Calculated properties

rev-vdW-DF2 gives an ordered monolayer of the carboxylic acid C8H8O2 (R-COOH → RCOO* + ½ H2, R = benzyl) on adsorbate-free Mo(110) surface (1-molecule cell, 3.58 molecules/nm²) (remark: this kind of calculation missed its lab check; such tilts were far too large; a carboxylate has bent over, and binds through its carbon too) an off-normal tilt of the molecular chains of 39 degrees.

harmonic transition-state theory on optB88-vdW//rev-vdW-DF2 predicts that the reaction HfCp2(NH)Cl2* → HfCp2Cl2* + NH* on Hf/N-terminated HfN(100) (remark: the same calculation in rev-vdW-DF2 missed its lab check on barriers; only an estimate, as no saddle converged) has a log10(k_f/s⁻¹) at 200 °C of -15.9, a log10(k_f/s⁻¹) at 300 °C of -10.8, a log10(k_f/s⁻¹) at 400 °C of -7.1 and a base-10 logarithm of the per-site reverse rate constant in s⁻¹ at 300 °C and unit coverages of 0.6.